Computed values

Calculations on Ta5NbFe7 in R3m with PBE (remark: doubtful: it includes the strain energy of another functional's geometry) yield an E_mix (ref. Ta6Fe7 and Nb6Fe7, both R-3m) of 0.086 meV/atom.